Calculated properties

cubic Y3CdC (space group Pm-3m, No. 221) by r2SCAN -> crystallographic density D_x 5.413 g/cm³, avg. NN distance r_NN 2.670 Å, cell length a 4.932 Å, mean distance between the cadmium site and the 12 closest atoms 3.488 Å
cubic PdRhSc2 (space group Fm-3m, No. 225) by r2SCAN -> crystallographic density D_x 7.224 g/cm³, avg. NN distance r_NN 2.816 Å, cell length a 6.504 Å, mean distance between the rhodium site and the 8 closest atoms 2.816 Å
tetragonal hafnium silicate (space group P4/nbm, No. 125) by r2SCAN -> crystallographic density D_x 7.792 g/cm³, avg. NN distance r_NN 1.749 Å, cell length a 5.064 Å, lattice parameter c 4.498 Å, mean distance between the hafnium site and the 6 closest atoms 2.196 Å [experimental value: HfSiO4 (hafnon, I41/amd): density = 6.976 g/cm³ (X-ray)]
Sc3Ir2Cu (space group P4/mmm) by r2SCAN -> crystallographic density D_x 9.624 g/cm³, avg. NN distance r_NN 2.780 Å, cell length a 3.175 Å, lattice parameter c 9.976 Å, mean distance between the copper site and the 14 closest atoms 2.993 Å
orthorhombic GaScY2N4 (space group Pmmm, No. 47) by HSE06 -> crystallographic density D_x 5.697 g/cm³, avg. NN distance r_NN 2.321 Å, cell length a 3.313 Å, lattice parameter b 4.660 Å, lattice parameter c 6.579 Å, mean distance between the gallium site and the 6 closest atoms 2.326 Å
chalcopyrite BeGeAs2 by r2SCAN -> crystallographic density D_x 4.848 g/cm³, avg. NN distance r_NN 2.303 Å, cell length a 5.404 Å, lattice parameter c 10.86 Å, mean distance between the arsenic site and the 4 closest atoms 2.347 Å
orthorhombic Pb3GeSn2S2Se4 (space group Amm2, No. 38) by r2SCAN -> crystallographic density D_x 6.671 g/cm³, avg. NN distance r_NN 2.792 Å, cell length a 5.992 Å, lattice parameter b 5.991 Å, lattice parameter c 18.19 Å, average distance from Pb to its 6 nearest neighbors 3.025 Å
orthorhombic PdRb2F2I2 (space group Pmm2, No. 25) by r2SCAN -> crystallographic density D_x 4.299 g/cm³, avg. NN distance r_NN 2.475 Å, cell length a 4.158 Å, lattice parameter b 7.323 Å, lattice parameter c 7.221 Å, average distance from the I site to its first coordination shell 2.540 Å
tetragonal SnGeTe4 (space group P-42c, No. 112) by PBEsol -> crystallographic density D_x 5.687 g/cm³, avg. NN distance r_NN 2.640 Å, cell length a 6.018 Å, lattice parameter c 11.32 Å, mean distance between the tellurium site and the 2 closest atoms 2.698 Å
trigonal KRbSeS (space group P3m1, No. 156) by HSE06 -> crystallographic density D_x 2.758 g/cm³, avg. NN distance r_NN 2.812 Å, cell length a 5.212 Å, lattice parameter c 6.028 Å, mean distance between the rubidium site and the 6 closest atoms 3.548 Å
AgRuAu2 (space group I-4m2) by r2SCAN -> crystallographic density D_x 14.92 g/cm³, avg. NN distance r_NN 2.852 Å, cell length a 4.129 Å, lattice parameter c 7.872 Å, mean distance between the silver site and the 12 closest atoms 2.875 Å
trigonal TaHf2C3 (space group P-3m1, No. 164) by PBEsol -> crystallographic density D_x 13.52 g/cm³, avg. NN distance r_NN 2.260 Å, cell length a 3.212 Å, lattice parameter c 7.887 Å, mean distance between the hafnium site and the 6 closest atoms 2.292 Å
tetragonal Zn2Pd2La4BC (space group I4/mmm, No. 139) by PBEsol -> crystallographic density D_x 6.828 g/cm³, avg. NN distance r_NN 2.469 Å, cell length a 7.491 Å, lattice parameter c 7.991 Å, mean distance between the palladium site and the 2 closest atoms 1.998 Å
rhombohedral Pb3Si4Ge7 (space group R3m, No. 160) by r2SCAN -> crystallographic density D_x 5.782 g/cm³, avg. NN distance r_NN 2.484 Å, cell length a 4.137 Å, lattice parameter c 72.22 Å, mean distance between the lead site and the 4 closest atoms 2.661 Å
rhombohedral Cd2Pb2S3Se (space group R-3m, No. 166) by r2SCAN -> crystallographic density D_x 7.049 g/cm³, avg. NN distance r_NN 2.850 Å, cell length a 4.074 Å, lattice parameter c 40.03 Å, mean distance between the cadmium site and the 6 closest atoms 2.812 Å
tetragonal Pt8NbTa (space group P4/m, No. 83) by r2SCAN -> crystallographic density D_x 19.53 g/cm³, avg. NN distance r_NN 2.773 Å, cell length a 6.303 Å, lattice parameter c 3.926 Å, average distance from Ta to its 12 nearest neighbors 2.792 Å, average distance from Nb to its 12 nearest neighbors 2.800 Å